Calculated properties

We ran r2SCAN on HSE06 geometries on Mg on Ti's site next to Mg on Ti's site in rutile TiO2 (P42/mnm) (charge -1, spin 1/2, about C1 symmetry, nucleus: O with 3 Ti at 1.91 to 2.05 Å, 2.94 Å from the atom with the most spin) (remark: this charge is never the stable one; in a test radical the isotropic part was over 25% off the all-electron value) and found that its ¹⁷O isotropic hyperfine coupling constant is -5.96 MHz and its anisotropic ¹⁷O hyperfine coupling constant b (A∥ = a + 2b) is -6.31 MHz.
We ran PBEsol + Kubo-Greenwood on randomly placed Cu atoms on Ta sites in TaC (Fm$\bar{3}$m) (Ta-site fraction 24%, overall site fraction 12.0/100, no phonons, direction-averaged) (remark: not fully relaxed) and found that its ρ$_0$ is 132 μΩ·cm and its concentration-normalised residual resistivity of the defects is 11 μΩ cm per % of sites.
We ran RPBE//r2SCAN+rVV10 on the etch step (*C)SiF3 + HF(g) → *CH + SiF4(g) (HF breaking the last Si-C back bond; once the site has reacted with 2 HF) on 4H-SiC(0001) slab whose top-layer Si atoms are each capped with a single H (simulation box with 0.98 nm² in-plane area) (remark: not checked against measurements; on the hexagonally stacked one of this polytype's two terraces) and found that its initial-state adsorption energy E$_{ad}$ (negative for binding) is -0.04 eV.
When V_O near the a-La$_2$O$_3$/a-SiO$_2$ interface (0.3 Å deep in the a-SiO$_2$ layer measured from interface 1, bonded to 2 La and 1 Si) is calculated with HSE06 (remark: one site in one model; not converged with the cell's size; this method missed its lab check; includes rebonding), the ΔQ (+2/0) is 21.5 amu^½ Å.
When CH$_4$ on amorphous Ta$_2$O$_5$ with 4.7 OH/nm² (adsorbed as the whole molecule, 0.79 per square nanometre) is calculated with rev-vdW-DF2//r2SCAN+rVV10 (remark: not checked against measurements; one small patch, and a learned potential made the glass; the surface is metastable, as it has a lower form), the adsorbate binding energy E$_b$ (more negative = stronger binding) is -0.21 eV.
When a Sb-on-Hf substitution (Sb$_{\mathrm{Hf}}$) in ZrHfO$_4$ (Pc) (polar orthorhombic phase, Hf and Zr in alternate (001) planes, charge 0, spin 1/2, about C1 symmetry, nucleus: O with 1 Hf at 2.06 Å, 1 Sb at 2.08 Å and 1 Zr at 2.19 Å, 2.08 Å from the atom with the most spin) is calculated with HSE06 (remark: this charge is never the stable one), the N$_p$↑ − N$_p$↓ in the atom's PAW sphere is 0.054 electrons.
When antipolar orthorhombic Pbca Hf$_{0.5}$Zr$_{0.5}$O$_2$ with cation fractions of 3.12% germanium and 3.12% cerium (zero pressure, one Hf$_{15}$Zr$_{15}$GeCeO$_{64}$ SQS) is calculated with r²SCAN (remark: not checked against measurements), the pseudocubic short-axis length is 5.035 Å, the intermediate pseudo-cubic cell parameter is 5.085 Å and the longest pseudocubic lattice constant is 5.246 Å.
We ran optB88-vdW on rev-vdW-DF2 geometries on an ordered monolayer of the phosphonic acid C2H7O3P (R-PO(OH)2 → RPO3H* + ½ H2, R = ethyl) on clean Ag(111) (surface density 4.63 molecules per nm², 1 in each cell) (remark: not checked against measurements) and found that its reaction energy per molecule relative to the uncoated surface and gas-phase molecules (negative = favorable) is -1.36 eV.
We ran HSE06 on r2SCAN geometries on an O atom (bonded to 3 Zn at 1.86 to 1.91 Å) in a-Ga-Zn-O (cation ratio Ga:Zn = 1:2) (pristine structure from quench run 5) (remark: such values missed their lab check; a learned potential made the glass) and found that its oxygen-17 quadrupolar coupling C_Q is 4.79 MHz.
We ran rev-vdW-DF2 on the reaction Ru(tmm)(CO)* → Ru(tmm)* + CO* on Al/Ru-terminated RuAl(110) (tmm: trimethylenemethane) (remark: this method missed its lab check) and found that its energy barrier for the surface reaction from the adsorbed initial state is 0.25 eV.
When SiH$_2$I adsorbed on a PtSi(011) slab (axes b < a < c), Si-terminated and precovered with 6.3 I per nm² (slab area 1.58 × 10⁻¹⁴ cm² per cell) is calculated with r2SCAN+rVV10//rev-vdW-DF2 (remark: the same calculation in rev-vdW-DF2 missed its lab check on clean surfaces; the surface itself rearranges), the ΔE$_f$ (vs. SiH$_4$(g), HI(g), H$_2$(g)) is -0.53 eV and the weakening of adsorption relative to the clean surface (positive if weaker) is 1.45 eV.
We ran r²SCAN on a Zn atom (bonded to 4 O; 2.89 Å from the defect) at an O vacancy (charge 0; the missing O was bonded to 1 Ga and 2 Zn; nearest metals Ga at 1.5 Å, Zn at 1.6 Å, Zn at 1.8 Å, Zn at 2.9 Å and Zn at 3.8 Å) in amorphous Ga-Zn oxide (Ga:Zn = 1:1) (remark: not checked against measurements; a learned potential made the glass; with the core hole its sign may differ) and found that its initial-state Zn 1s core-level binding energy shift relative to the Zn average in the defect-free film is 0.09 eV and its Zn 1s binding energy shift in the initial-state approximation, relative to the same atom without the defect is -0.01 eV.
When the reaction Rh(CH2CHCHCH2)(Cp)* + H* → Rh(CH2CHCHCH2)* + CpH* on Rh(211) precovered with 11.2 H per nm² (1.78 nm² cell) is calculated with RPBE//rev-vdW-DF2 (remark: the barrier may be too low, as DFT didn't follow the whole path; DFT didn't follow the whole path), the E$_a$ relative to separately adsorbed reactants is 0.61 eV.
When the gas-phase protolysis SiBr4 + CH3CH(CH3)OH → SiBr3OCH(CH3)2 + HBr is calculated with r2SCAN-D4//ωB97X-D3(BJ), the heat of reaction ΔH at 298 K is -39.5 kJ mol⁻¹.
When CaO (Fm-3m) (in tension along [111], other stresses relaxed) is calculated with r²SCAN, the minimum phonon frequency over q-points commensurate with a small supercell at a tensile strain of 15% (excluding acoustic modes at Γ, imaginary given as negative) is 2.19 THz and the minimum phonon frequency over q-points commensurate with a small supercell at a tensile strain of 17.5% (excluding acoustic modes at Γ, imaginary given as negative) is -0.30 THz.
We ran r2SCAN+rVV10 on the ligand transfer F* + HCl → Cl* + HF, which hands Cl to a top La atom (originally bonded to 9 F) on (0001) surface of LaF$_3$ (periodic surface cell, 1.33 nm² in area) (remark: this method missed its lab check on barriers; a more strongly bound state lies off this path) and found that its overall activation energy with desorption included, taken as the largest climb from any state to a later one is 0.55 eV.